{"compound": "the reactant complex of the gas-phase oxidative addition Rh(acac) + Cl2 → Rh(acac)Cl2", "system": "triplet; acac: acetylacetonate", "method": "ωB97X-D3(BJ)", "interatomic distance for the Cl–Cl bond that undergoes cleavage [Å]": 2.04, "Mayer bond order of the Cl-Cl bond cleaved in the reaction": 0.95, "Rh–Cl distance for the shorter bond formed in the reaction [Å]": 2.29, "MBO of the shorter Rh–Cl bond formed by the reaction": 0.62, "Rh···Cl separation for the longer bond made in the reaction [Å]": 3.59, "Mayer bond order (MBO) of the longer Rh–Cl bond made in the reaction": 0.13}
{"compound": "the gas-phase oxidative addition Ir(C2H4)Cp + Cl2 → Ir(C2H4)CpCl2", "method": "ωB97X-D3(BJ)", "chlorine–chlorine distance for the ruptured bond in the reaction product [Å]": 3.21, "product-state Cl–Cl bond order from Mayer analysis (bond broken in the reaction)": 0.00, "Ir-Cl distance of the shorter new bond in the product [Å]": 2.34, "Mayer BO of the shorter new Ir-Cl bond in the product": 0.83, "longer new Ir-Cl bond length in the product [Å]": 2.36, "Mayer bond order, Ir–Cl (longer new bond, product)": 0.81}